Crystal; Symmetry; System; Functional; Remark; Result
ZrTiV3Co; R3m; -; DFT-PBEsol; -; electronic density of states near the Fermi level (within about 0.2 eV) 0.885 states/eV per atom
Ta2GaCl6; C2/m; -; N12; doubtful: it includes the strain energy of another functional's geometry; formation energy per atom -0.9 eV atom⁻¹
HfSbS4; C2/m; -; RPA@r2SCAN; -; formation energy per atom -1.0 eV atom⁻¹
LiYbRhSb; F-43m; -; r2SCAN+rVV10; 4f levels left out; theoretical E_g 0.0 eV
Ag10AlCd; C2/m; -2.25% biaxial strain in the (010) plane; LAK; -; electronic density of states near the Fermi level (within about 0.4 eV) 0.260 states/eV per atom
Au2CuIn; P4/mmm; -; DFT-r2SCAN; -; "refractive index n (λ = 589 nm) 1.656; k at 193 nm 1.611"
Zn8S5Se2Te; P3m1; -0.75% biaxial strain in the (0001) plane; DFT (LDA); -; theoretical E_g 0.2 eV
Cr3Fe5; Cmmm; -2% biaxial strain in the (001) plane; DFT-PBEsol; doubtful; "electronic density of states near the Fermi level (within about 0.2 eV) 1.112 states/eV per atom; near-E_F spin polarization -20.72 %; max. atomic spin moment m_s 0.814 μ_B; strain energy E_s 9.088 meV atom⁻¹; half-trace of the in-plane stress tensor (compression negative) -7.073 GPa"
SeBr3; Cm; -; HSE06+D3; doubtful; electron effective mass m* 1.72 m_e
Ba4BiO6; R-3c; -; MACE-MPA-0 (machine-learned potential); -; formation energy per atom -2.3 eV atom⁻¹
V2Mn4GeSi; P4/mmm; P4/mmm order with 67% unlike pairs; DFT-PBEsol; -; average volume per atom 11 A^3/atom
TeAsI; P21/m; -1.2% biaxial strain in the (100) plane; r2SCAN+D3(BJ); -; electron effective mass m* 0.24 m_e